Simulation summary

Calculations on cleavage through a sheet of Ni on Al sites in the (111) plane of Al (Fm-3m) (3.63 Ni per nm² or 1 per 4 primitive cells of the plane, neutral cell, cut between atomic planes 2.30 Å apart) with PBEsol on rescaled r2SCAN geometries (remark: the same calculation in r2SCAN missed its lab check) yield a change in the relaxed work of separation per Ni atom (its segregation energy from the crystal to the new surface, negative if it embrittles) of 0.19 eV and a relative change in the relaxed work of separation (from the pure crystal's) of 5.5 %.